| Formula | Symmetry | Case | Method | Remark | Result |
|---|---|---|---|---|---|
| wurtzite GaN | P63mc | (10-10) surface, 11.0 Å film | DFT-PBEsol | - | average nearest-neighbor distance ⟨dNN⟩ 1.891 Å; distance between the top and bottom atomic planes of the slab 9.155 Å; minimum nearest-neighbour distance 1.812 Å |
| CdSn5O6 | Pmm2 | sheet, 1 layer | PBE+D3(BJ) | - | average nearest-neighbor distance ⟨dNN⟩ 2.189 Å; distance between the outermost atomic planes 2.389 Å; a 4.200 Å; b lattice parameter 10.79 Å |
| tetragonal Ba₂S₃(110) slab | I4₁md | 6.5 Å thick layer | DFT-PBE | - | average nearest-neighbor distance ⟨dNN⟩ 2.672 Å; distance between the top and bottom atomic planes of the slab 5.236 Å; minimum nearest-neighbour distance 2.104 Å |
| MnLaAs | - | (100)-oriented film, ~8 Å thick, indexed on the ordered crystal's axes, outermost La replaced by Y | DFT-PBEsol | - | average nearest-neighbor distance ⟨dNN⟩ 2.502 Å; distance between the outermost atomic planes 6.021 Å; substituent–host nearest-neighbor distance in the film 2.799 Å |
| NbGaC2 | P-3m1 | (11-20) surface, 3.5 Å film | DFT-PBEsol | - | average nearest-neighbor distance ⟨dNN⟩ 1.996 Å; distance between the top and bottom atomic planes of the slab 1.935 Å; minimum nearest-neighbour distance 1.989 Å |
| monoclinic calcium metavanadate(010) slab | C2/m | 3.7 Å thick layer | DFT-PBE | - | average nearest-neighbor distance ⟨dNN⟩ 1.762 Å; distance between the top and bottom atomic planes of the slab 2.497 Å; minimum nearest-neighbour distance 1.668 Å |
| tetragonal WGeSi(110) slab | I4mm | 9.3 Å thick layer | DFT-PBE | - | average nearest-neighbor distance ⟨dNN⟩ 2.560 Å; distance between the top and bottom atomic planes of the slab 7.380 Å; minimum nearest-neighbour distance 2.508 Å |
| tetragonal V₄ScN₅(101) slab | P4/mmm | 5.6 Å thick layer | DFT-PBE | doubtful: the cells may differ in a second way, such as a distortion that only some of them made, so their differences needn't come from the stated change | average nearest-neighbor distance ⟨dNN⟩ 1.774 Å; distance between the top and bottom atomic planes of the slab 4.428 Å; minimum nearest-neighbour distance 1.658 Å |
| orthorhombic VHfO₄(010) slab | Cmmm | 6.6 Å thick layer | DFT-PBEsol | - | average nearest-neighbor distance ⟨dNN⟩ 1.901 Å; distance between the top and bottom atomic planes of the slab 5.861 Å; minimum nearest-neighbour distance 1.804 Å |
| InAl2P3 | I-4m2 | (100) surface, 4.0 Å film | DFT-PBEsol | - | average nearest-neighbor distance ⟨dNN⟩ 2.332 Å; distance between the top and bottom atomic planes of the slab 3.068 Å; minimum nearest-neighbour distance 2.289 Å |
| CdZn3O4 | P3m1 | (11-20) surface, 8.4 Å film | DFT-PBE | - | average nearest-neighbor distance ⟨dNN⟩ 1.976 Å; distance between the top and bottom atomic planes of the slab 7.379 Å; minimum nearest-neighbour distance 1.875 Å |
| InSn | C2/m | (010) surface, 8.2 Å film | DFT-PBEsol | - | average nearest-neighbor distance ⟨dNN⟩ 3.172 Å; distance between the top and bottom atomic planes of the slab 6.438 Å; minimum nearest-neighbour distance 3.048 Å |
| rhombohedral Al₂Ga₂As₃Sb(112̄0) slab | R3m | 6.1 Å thick layer | DFT-PBEsol | - | average nearest-neighbor distance ⟨dNN⟩ 2.472 Å; distance between the top and bottom atomic planes of the slab 4.942 Å; minimum nearest-neighbour distance 2.430 Å |
| MoAl2 | Cmmm | (010) surface, 12.1 Å film | DFT-PBE | - | average nearest-neighbor distance ⟨dNN⟩ 2.643 Å; distance between the top and bottom atomic planes of the slab 10.52 Å; minimum nearest-neighbour distance 2.545 Å |
| monoclinic Al₂GaSb₃(010) slab | Cm | 13.0 Å thick layer | DFT-PBEsol | - | average nearest-neighbor distance ⟨dNN⟩ 2.649 Å; distance between the top and bottom atomic planes of the slab 11.46 Å; minimum nearest-neighbour distance 2.628 Å |
| rhombohedral SnPbSb₂(112̄0) slab | R3m | 6.2 Å thick layer | DFT (LDA) | - | average nearest-neighbor distance ⟨dNN⟩ 2.950 Å; distance between the top and bottom atomic planes of the slab 4.500 Å; minimum nearest-neighbour distance 2.883 Å |
| monoclinic Ge₂SiN₄(010) slab | P2₁/m | 6.1 Å thick layer | DFT-PBE | - | average nearest-neighbor distance ⟨dNN⟩ 1.735 Å; distance between the top and bottom atomic planes of the slab 5.111 Å; minimum nearest-neighbour distance 1.631 Å |
| orthorhombic BAl₂P₂As(100) slab | Imm2 | 5.5 Å thick layer | DFT (r2SCAN) | - | average nearest-neighbor distance ⟨dNN⟩ 2.112 Å; distance between the top and bottom atomic planes of the slab 4.056 Å; minimum nearest-neighbour distance 1.914 Å |
| orthorhombic LiGe₂N₃(110) slab | Cmc2₁ | 9.6 Å thick layer | DFT (r2SCAN) | - | average nearest-neighbor distance ⟨dNN⟩ 1.832 Å; distance between the top and bottom atomic planes of the slab 8.054 Å; minimum nearest-neighbour distance 1.751 Å |
| diniobium carbide | - | (101̄0)-oriented film, about 8 Å thick, with tantalum in place of the outermost niobium | DFT-PBEsol | - | average nearest-neighbor distance ⟨dNN⟩ 2.135 Å; distance between the outermost atomic planes 6.654 Å; substituent–host nearest-neighbor distance in the film 2.087 Å |
| ordered GaP₀.₅Sb₀.₅ | - | (112̄0)-oriented film, about 8 Å thick, with arsenic in place of the outermost antimony | DFT-PBE | - | average nearest-neighbor distance ⟨dNN⟩ 2.416 Å; distance between the outermost atomic planes 6.705 Å; substituent–host nearest-neighbor distance in the film 2.429 Å |
| monoclinic SnCu₂Ag(010) slab | P2₁/m | 8.9 Å thick layer | DFT-PBE | - | average nearest-neighbor distance ⟨dNN⟩ 2.669 Å; distance between the top and bottom atomic planes of the slab 7.056 Å; minimum nearest-neighbour distance 2.588 Å |
| C49 zirconium disilicide(001) slab | - | 9.1 Å thick layer | DFT-PBEsol | - | average nearest-neighbor distance ⟨dNN⟩ 2.528 Å; distance between the top and bottom atomic planes of the slab 7.558 Å; minimum nearest-neighbour distance 2.370 Å |
| ruthenium | - | (0001)-oriented film, about 11 Å thick, with iridium in place of the outermost ruthenium | DFT-PBE | - | average nearest-neighbor distance ⟨dNN⟩ 2.651 Å; distance between the outermost atomic planes 8.558 Å; substituent–host nearest-neighbor distance in the film 2.666 Å |